First-principles data

With r²SCAN, we obtain for ordered TiSi0.75Ge0.25 (Cm, #8) a Si–neighbour distance averaged over the 9 closest atoms of 2.587 angstrom and a Ge–neighbour distance averaged over the 9 closest atoms of 2.598 angstrom.